DFT results

With r2SCAN, we obtain for K2ZrF6 (space group P-31m) a theoretical band gap of 7.78 eV.
With HLE17, we obtain for Cd3Mn3Se4Te2 (space group P3m1) (remark: not the ground state) a largest spin moment on one atom of 4.556 μB.
With r2SCAN, we obtain for Hg2Zn3S4Se (space group R3m) a lattice constant a of 3.960 Å, a lattice constant c of 49.89 Å, a density of 5.915 g/cm³ and a mean distance to the nearest neighbour of 2.405 Å.
With r2SCAN, we obtain for In2GaAl2N5 (space group I-4m2) a bulk modulus of 177 GPa.